First-principles data

orthorhombic Ir₂Ti₃Si₃ (space group Cmcm, #63), point defect Ag_Ir, 1 in every 12 substituted by r2SCAN+D3(BJ) => density of states within about 0.4 eV of the Fermi level 0.592 states/eV per atom
trigonal Zr₅Te₆ (space group P3̄m1, #164) by optB86b-vdW => density of states within about 0.4 eV of the Fermi level 0.622 states/eV per atom
monoclinic ordered Hf₀.₆₂₅Ti₀.₃₇₅C (space group Cm, #8), point defect Cl_C (site 4 of 8), 1 in every 24 substituted by GGA-PBEsol => density of states within about 0.4 eV of the Fermi level 0.181 states/eV per atom
LaPd2Al4Si (space group P4/nmm) by HSE => density of states within about 0.4 eV of the Fermi level 0.285 states/eV per atom
Nb2Pd (space group Fmmm), W substituting for Nb, 1 in 18 by TM => density of states within about 0.4 eV of the Fermi level 0.736 states/eV per atom
Hf2TaNbGe2 (space group Immm), Zr substituting for Hf, 1 in 10 by r2SCAN-L => density of states within about 0.4 eV of the Fermi level 0.477 states/eV per atom
triclinic ordered Ga₃.₅Al₃.₅O₆F (space group P1̄, #2), two solute atoms near each other by r²SCAN => density of states within about 0.4 eV of the Fermi level 0.091 states/eV per atom
MoRh4 (space group C2/m), W substituting for Mo, 1 in 6 by HISS => density of states within about 0.4 eV of the Fermi level 0.775 states/eV per atom
Cs2NaVCl6 (space group Fm-3m) by MS-PBEl => density of states within about 0.4 eV of the Fermi level 0.417 states/eV per atom, spin polarisation near the Fermi level 100 %, largest spin moment on one atom 1.954 μB
Y2RuCoSi2 (space group P-4m2), neutral Si-on-Co antisite, 24-atom cell by GGA-PBEsol => density of states within about 0.4 eV of the Fermi level 0.668 states/eV per atom
monoclinic TaTi₃C (space group C2/m, #12), point defect Si_C, 1 in every 6 substituted by HSE => density of states within about 0.4 eV of the Fermi level 0.617 states/eV per atom
Zr4SnS8 (space group R-3m) by HSEsol => density of states within about 0.4 eV of the Fermi level 0.302 states/eV per atom